Simulation summary

PtCuIn4 (space group #123) by DFT-r2SCAN => mean E_vac for a set of vacancies 1.15 eV
LiGd5 (space group #51) by DFT-r2SCAN => mean E_vac for a set of vacancies 0.95 eV
NbGe2 (niobium digermanide) (space group #180) by DFT-r2SCAN => mean E_vac for a set of vacancies 1.48 eV
ErNiSi3 (space group #65) by DFT-r2SCAN => mean E_vac for a set of vacancies 2.10 eV
La2Mn3ZnGe4 (space group P-4m2) by DFT-r2SCAN => mean E_vac for a set of vacancies 1.16 eV
L12 CrPt3 by DFT-r2SCAN => mean E_vac for a set of vacancies 1.21 eV
GdFeSi (space group #129) by DFT-r2SCAN => mean E_vac for a set of vacancies 2.17 eV
Ba6Ca7 (space group #12) by DFT-r2SCAN => mean E_vac for a set of vacancies 0.83 eV
hexagonal Mn3Ge (space group P63/mmc) by DFT-r2SCAN => mean E_vac for a set of vacancies 0.82 eV
BaRh3Si2 (space group Imma) by DFT-r2SCAN => mean E_vac for a set of vacancies 1.44 eV
anti-Th3P4-type La4Sb3 by r²SCAN+rVV10 => mean E_vac for a set of vacancies 1.65 eV
Sr5Sb3 (space group #193) by r²SCAN+rVV10 => mean E_vac for a set of vacancies 1.19 eV